Simulation summary

PtCoCuS4 (Imma), electron carriers by r2SCAN + spin-orbit coupling (remark: The undoped crystal's own electrons and holes change the coefficient by 10 μV/K or more up to 10¹⁸ per cm³ at 600 K and up to 10¹⁹ at 900 K, and the second set's often at heavier doping and lower temperature too. Those values hang on the gap, and on giving electrons and holes the same relaxation time. r2SCAN usually makes a gap too narrow. HSE06 gives these bands a gap of 1.16 eV) => absolute Seebeck coefficient S(T = 900 K) at doping level N = 1e+18 cm⁻³ -317 uV/K, absolute Seebeck coefficient S(T = 900 K) at doping level N = 1e+19 cm⁻³ -410 uV/K, absolute Seebeck coefficient S(T = 900 K) at doping level N = 1e+20 cm⁻³ -373 uV/K, absolute Seebeck coefficient S(T = 900 K) at doping level N = 1e+21 cm⁻³ -194 uV/K